At the r2SCAN + SOC level, C$_{14}$H$_{18}$Br$_2$N$_2$S$_2$ (space group P$\bar{1}$) shows a r2SCAN band gap with spin-orbit coupling of 2.34 eV.
At the r2SCAN meta-GGA level, FePt$_3$O$_8$ (space group P6$_3$mc) shows a bulk resistivity times mean free path along the axis where the product is largest of 209 ×10⁻¹⁶ Ω m² and a transport spin polarization P$_t$ of 100 %.
At the r2SCAN meta-GGA level, La$_3$YCo$_2$ (space group C2/m) shows a μ$_{0M}$ of 0.023 T and a spin polarization at the Fermi level of -2 %.
At the r2SCAN+rVV10 level, La$_5$AgBi$_3$ (space group P6$_3$/mcm) shows a N(E$_F$) of 0.92 per eV per atom.
At the HSE06 hybrid DFT level, TlIO$_2$Cl$_2$ (space group Cmcm) shows a theoretical E$_{gap}$ of 2.0 eV.
According to r2SCAN meta-GGA, CaLa$_4$Ga$_5$ (space group P4/mmm) has an average Bader volume per Ca atom of 14.8 Å³, an average Bader volume per La atom of 24.8 Å³ and an average Bader volume per Ga atom of 29.9 Å³.
According to r2SCAN+rVV10, BiCu$_2$Te$_2$ (space group P6$_3$/mmc) has a density of states at the Fermi energy including spin-orbit interaction of 0.36 per eV per atom.
According to r2SCAN meta-GGA, YIr2Al5 (space group Immm) has a volume of 18 Å^3/atom.
At the r2SCAN meta-GGA level, Y$_4$P$_3$Se (space group I4/mmm) shows an Y–P nearest-neighbor distance of 2.76 Å and an Y–Se nearest-neighbor distance of 2.85 Å.
According to r2SCAN meta-GGA, FeRh$_5$Pt$_6$ (space group Immm) has a partial DOS of Fe 3d states at E$_F$ per eV and Fe atom of 0.41, a partial DOS of Rh 4d states at E$_F$ per eV and Rh atom of 1.48 and a partial DOS of Pt 5d states at E$_F$ per eV and Pt atom of 0.96.
At the r2SCAN meta-GGA level, Li$_2$PaO$_3$ (space group Cmmm) shows an abs(m$_{spin}$) on Pa (SOC) of 0.70 μB.
According to r2SCAN + SOC, MgInCr4Se8 (space group F-43m) has a spin magnetization of 0.47 T.